Calculated properties

Within r²SCAN with a full core hole, an O atom (neighbours Ga at 1.92 Å (which has 5 O), Zn at 1.98 Å (5 O), Zn at 2.02 Å (4 O), In at 2.24 Å (6 O)) in amorphous form of InGaZnO$_{4}$ (defect-free, quenched sample 7, rearranged to a lower-energy structure, broadened by 1 eV, energy axis aligned to the experimental ZnO peak) (remark: not checked against measurements; a learned potential made the glass) is found to have a σ$_{peak}$ (O K-edge absorption, 1st of 3 peaks) of 1.25 Mb, an O K-edge XAS intensity at the top of peak 2 of 3 (as a cross section) of 0.57 Mb and a maximum cross-section of the 3rd of 3 peaks in the O K-edge absorption spectrum of 0.76 Mb.